DFT results

## MgCdZn$_2$O$_4$ (Amm2), +2.4% biaxial strain in the (001) plane, other dimensions held
GGA-PBE results
remark: doubtful
static dielectric constant ε$_0$: 10.6

## MgCdZn$_2$Se$_4$ (Pm)
PET-MAD-S 1.6+D3(BJ) (machine-learned potential) results
bulk modulus B$_0$: 55 GPa

## Fe2Co3Ni3 (Pmmm), +1.5% biaxial strain in the (001) plane
CHGNet 0.3.0 (machine-learned potential) results
energy difference ΔE with respect to the unstrained lattice: 1.319 meV/atom
average in-plane stress (tensile positive): 1.148 GPa

## Fe8Co7Ni (P4/mmm), at 6 GPa
GGA-PBE results
V/N: 11.2 Å3/atom

## CoNiCu (P3m1), -2.4% uniaxial strain along [11-20]
MACE-MPA-0 (machine-learned potential) results
energy difference ΔE with respect to the unstrained lattice: 4.917 meV/atom
uniaxial stress σ (positive in tension): -6.104 GPa

## NaCl-type sodium bromide
GGA-PBEsol results
static dielectric constant ε$_0$: 6.5
experimental value: static permittivity = 6.28

## WReSe$_4$, sheet, +1.2% biaxial strain in its plane
r²SCAN results
electron work function: 4.95 eV

## Cu2InGaO4 (P-3m1), -2% uniaxial strain along [0001]
GGA-PBEsol results
mean lateral strain ε$_{lat}$: 0.863 %

## Sc$_2$BN$_3$ (C2/m)
GGA-PBE results
V/N: 10.7 Å3/atom

## YScO3 (P3m1)
GGA-PBE results
static dielectric constant ε$_0$: 24.5
experimental value: YScO3 (amorphous): static permittivity = 17 (film)

## ZrNiGe$_2$ (Pmc2$_1$)
PET-OMat-S (machine-learned potential) results
V/N: 16.7 Å3/atom

## LiMo$_3$S$_6$ (P$\bar{3}$m1), at 4.5 GPa
PBE+D3(BJ) results
V/N: 15.0 Å3/atom

## LaCr$_2$BO$_6$ (R32)
MACE-MPA-0 (machine-learned potential) results
V/N: 11.1 Å3/atom

## TaNb$_3$CO$_3$ (R3m), on the lattice of TaNb3CN3
GGA-PBE results
density of states within about 0.2 eV of the Fermi energy: 0.548 states/eV per atom

## CuSnO$_2$, sheet, -1% uniaxial strain along a shortest lattice vector
GGA-PBEsol results
average nearest-neighbor distance: 1.991 Å
thickness t measured between outermost atomic centres: 1.530 Å
shortest bond length from O to its first coordination sphere: 1.904 Å
maximum first-shell O–neighbour separation r$_{max}$: 1.928 Å

## Ti$_3$Ni$_3$SiGe$_2$ (P$\bar{6}$2m)
PET-OMat-S (machine-learned potential) results
bulk modulus B$_0$: 158 GPa

## Be$_3$CdO$_4$ (Amm2)
GGA-PBE results
ρ: 4.371 g/cm3
average nearest-neighbor distance: 1.674 Å
a-axis lattice constant: 2.819 Å
b lattice parameter: 7.001 Å
length of lattice vector c: 7.832 Å
⟨d⟩ from the Cd site to its 4 NNs: 2.128 Å

## LiCu$_3$Al$_4$O$_8$ (C2), -1.5% biaxial strain in the (010) plane
GGA-PBEsol results
calculated lowest direct bandgap: 1.423 eV

## TiTaSi$_2$ (Pm)
GGA-PBE results
min. optical phonon freq. at Γ (imag. as negative): -35.66 cm⁻¹

## MoSi$_3$C$_4$ (P3m1)
GGA-PBEsol results
density of states within about 0.2 eV of the Fermi energy: 0.263 states/eV per atom

## Mn2FeAs2O8 (P21/c)
r²SCAN results
magnetization M: 0.00 Bohr magnetons per atom

## Pd3HgC (Pm-3m)
PW91 results
density of states within about 0.2 eV of the Fermi energy: 0.710 states/eV per atom

## TaNbO$_5$ (Pm), at 8 GPa
GGA-PBE results
calculated bandgap energy: 2.12 eV

## NaCrO$_2$ (sodium chromium oxide) (C2/m), at 8 GPa
MACE-MPA-0 (machine-learned potential) results
remark: doubtful
V/N: 10.3 Å3/atom